perovskite SrTiO$_3$:Y,Ta (1 Y_Ti + 1 Ta_Ti per 4 f.u.), most stable configuration found, fully relaxed, P1 symmetry, pseudocubic a ≤ b ≤ c by PBEsol on r2SCAN+rVV10 geometries (remark: not checked against measurements) → mean Born dynamical charge of yttrium in the a direction 4.85 e, bb component of the Born effective charge tensor averaged over Y sites 4.52 e, average Born effective charge of Y along the c axis 4.51 e, mean Born dynamical charge of tantalum in the a direction 7.53 e, bb component of the Born effective charge tensor averaged over Ta sites 6.68 e, average Born effective charge of Ta along the c axis 6.70 e
perovskite polymorph of YScO$_3$, Pnma, cell relaxed at zero pressure, pseudocubic frame with a ≤ b ≤ c by PBEsol on r2SCAN+rVV10 geometries (remark: not checked against measurements) → mean Born dynamical charge of yttrium in the a direction 3.97 e, bb component of the Born effective charge tensor averaged over Y sites 3.97 e, average Born effective charge of Y along the c axis 3.46 e, mean Born dynamical charge of scandium in the a direction 4.09 e, bb component of the Born effective charge tensor averaged over Sc sites 4.09 e, average Born effective charge of Sc along the c axis 3.89 e
perovskite SrHfO3 with 1 Y for Hf and 1 interstitial H in 8 formula units, lowest arrangement found, stress-free, space group P1, pseudocubic axes a ≤ b ≤ c by PBEsol on r2SCAN+rVV10 geometries (remark: not checked against measurements) → mean Born dynamical charge of yttrium in the a direction 4.50 e, bb component of the Born effective charge tensor averaged over Y sites 3.67 e, average Born effective charge of Y along the c axis 4.41 e, mean Born dynamical charge of oxygen in the a direction -2.70 e, bb component of the Born effective charge tensor averaged over O sites -2.61 e, average Born effective charge of O along the c axis -2.68 e
8-formula-unit perovskite CaTiO$_3$ cell containing 2 Y in place of Ca and 1 vacant Ca site, most stable configuration found, stress-free, Pm symmetry, pseudocubic setting (a ≤ b ≤ c) by PBEsol on r2SCAN+rVV10 geometries (remark: not checked against measurements) → mean Born dynamical charge of yttrium in the a direction 3.91 e, bb component of the Born effective charge tensor averaged over Y sites 3.65 e, average Born effective charge of Y along the c axis 3.90 e, mean Born dynamical charge of calcium in the a direction 2.39 e, bb component of the Born effective charge tensor averaged over Ca sites 2.43 e, average Born effective charge of Ca along the c axis 2.50 e